Cu2Ga3Al3TeS9 in P1, triclinic | r²SCAN | density 3.65 g/cm³ | energy relative to competing phases 41 meV/atom | cohesive energy of the solid 3.98 eV per atom
TaWCN in Pmm2, orthorhombic | r²SCAN | density 15.29 g/cm³ | cohesive energy of the solid 7.79 eV per atom | Fermi-level density of states 0.07 per eV per atom